First-principles data

Within HSE, CdBe2Se3 (Cmc21) is found to have a formation enthalpy of -0.85 eV/atom.